WMo2Se6 [P-6m2] | GFN1-xTB (tight binding) (remark: doubtful: it relaxed to a cell whose proportions differ from the given one's by over 8%) | calculated direct band gap: 1.206 eV
Ge3Cl4Br2 [P-3m1] | HSE06 | calculated direct band gap: 3.302 eV
Cl6 Pt1 S2 [P$\bar{1}$], at 1 GPa | r2SCAN+rVV10 | calculated direct band gap: 2.038 eV
Cu2 Mg1 S1 Se3 Si1 [Cm], +0.8% biaxial strain in the (001) plane | HSE06 | calculated direct band gap: 2.186 eV | directionally averaged hole effective mass (harmonic mean): 0.507 mₑ | strain energy: 0.686 meV per atom | mean in-plane normal stress in the tension-positive convention: 0.631 GPa